Simulation summary

Task: estimate the DFT-LDA result for HgMg₅Se₄Te₂ in P3m1 (remark: doubtful: it includes the strain energy of another functional's geometry).
Answer: formation energy from the elements -0.92 eV/atom

Q: What does DFT (PBEsol) give for Ru₅Pt₄ in I4/mmm (+3% [110] uniaxial strain, lateral dimensions fixed)?
A: The electronic DOS in a window of about ±0.2 eV centered on the Fermi energy is 0.911 states/eV per atom, the E_strain is 18.80 meV per atom and the uniaxial normal stress (compression negative) is 13.74 GPa.

Task: estimate the r2SCAN+D3(BJ) result for Ge₃SSe₃Te₂ in P3m1 (-3.6% biaxial strain in (0001), no Poisson relaxation).
Answer: average nearest-neighbor distance ⟨dNN⟩ 2.566 Å, shortest center-to-vertex distance in the Ge coordination polyhedron 2.434 Å and longest Ge–X distance (X = first-shell neighbor) 2.516 Å

Q: What does r2SCAN+rVV10 give for 2H-WTe₂ in P6₃/mmc?
A: The cell volume per atom is 25.8 Å³ per atom.